DFT results

optPBE-vdW run on Fe3Ni2Pd3 (No. 65) (remark: doubtful: it includes the strain energy of another functional's geometry) finished: mixing energy relative to Fe3Pd5 and Fe3Ni5 in the Cmmm structure = 27.16 meV per atom